Crystal	Case	Theory	Remark	Minimum energy thermochemically required for the reaction at 0 K [eV]
gas-phase ion-pair formation e⁻ + InCl2(NHtBu) → InCl(NHtBu)⁺ + Cl⁻ + e⁻	-	ωB97M-V//ωB97X-D3(BJ)	not checked against measurements	7.25
electron-impact ion-pair formation from gas-phase CH₂SH yielding CH₂⁺ and SH⁻	parent molecule: sulfanylmethyl radical	ωB97M-V//ωB97X-D3(BJ)	not checked against measurements	11.88
Cl⁻ production by DEA to gas-phase CFCl with CF as the neutral fragment	-	r2SCAN-D4//ωB97X-D3(BJ)	not checked against measurements	-0.08
the gas-phase dissociative electron attachment e⁻ + Mo(allyl)3 → Mo(allyl)2 + allyl⁻	-	PBE0-D3(BJ)//ωB97X-D3(BJ)	not checked against measurements; a ground state's spin is unsure	2.12
gas-phase dissociative electron attachment e⁻ + SiMe3(OPh) → SiMe2(OPh) + CH3⁻	-	r2SCAN-D4//ωB97X-D3(BJ)	not checked against measurements	3.79
the gas-phase ion-pair formation e⁻ + HOBr → OH⁺ + Br⁻ + e⁻	-	ωB97M-V//ωB97X-D3(BJ)	not checked against measurements	11.77
gas-phase dissociative electron attachment e⁻ + InMe(NCO) → InMe⁻ + NCO	-	B2GP-PLYP-D3(BJ)//ωB97X-D3(BJ)	not checked against measurements	2.59
AsH⁻ formation from gaseous AsH(SiH₃) by electron-induced dipolar dissociation with loss of SiH₃⁺	-	r2SCAN-D4//ωB97X-D3(BJ)	not checked against measurements	9.81